Ru3Fe3NbTa2Ti3 (Cmm2) by r2SCAN+rVV10 → V/N 14 A^3/atom